First-principles data

When NaAg2ScCl6 (No. 148) is calculated with HSE06 (remark: doubtful: the cell may not be fully relaxed), the theoretical direct band gap is 4.788 eV.
We ran HSE06 on RbScCdBr6 (No. 149) and found that its theoretical direct band gap is 4.293 eV.
We ran HSE06 on cubic Cs2NaAlF6 (No. 225) (ε_biax = +1% in the (001) plane) and found that its theoretical direct band gap is 8.994 eV, its strain energy per atom is 0.314 meV/atom and its mean in-plane stress (negative in compression) is 0.308 GPa.
When Li5AuO4 (No. 12) is calculated with LC-ωPBE, the theoretical direct band gap is 9.388 eV.